Simulation summary

Formula; Case; Method; Substitution energy [eV]
L12 TaCo₃; Ga replacing Co, 1 in 24; PBEsol; -0.13